Calculated properties

Formula, Space group, Method, Result
MgTiF₆, Fm-3m, evGW@r2SCAN, calculated band gap 11.8 eV
LaAuS₂, Pnnm, GW (G₀W₀@r2SCAN), calculated smallest direct gap 2.387 eV